Calculated properties

Calculations on Ag2NiSnF8 (space group P2/m, monoclinic) with r2SCAN+U yield a high-frequency edge of the phonon DOS of 606 cm-1 and a zone-center wavenumber νLO of the highest longitudinal mode of 606 cm-1.
Calculations on Sn3As4 (space group P-43m, cubic) with r2SCAN+rVV10 yield a high-frequency edge of the phonon DOS of 238 cm-1, a zone-center wavenumber νLO of the highest longitudinal mode of 237 cm-1, a first moment of the normalized phonon density of states of 144 cm-1, a first-moment Debye temperature of 276 K, a width of the widest forbidden frequency range between phonon bands of 0 cm-1 and a zero-point vibrational energy of 26.8 meV atom⁻¹.
With r²SCAN, we obtain for RbZn(HSeO3)2Cl (space group P2/c, monoclinic) a high-frequency edge of the phonon DOS of 3157 cm-1, a zone-center wavenumber νLO of the highest longitudinal mode of 3155 cm-1, a first moment of the normalized phonon density of states of 513 cm-1, a first-moment Debye temperature of 984 K, a width of the widest forbidden frequency range between phonon bands of 1817 cm-1 and a zero-point vibrational energy of 95.3 meV atom⁻¹.
With r2SCAN+rVV10, we obtain for Rb2PbPuSe4 (space group P2/m, monoclinic) (remark: may be too low, without LO-TO splitting) a high-frequency edge of the phonon DOS of 174 cm-1.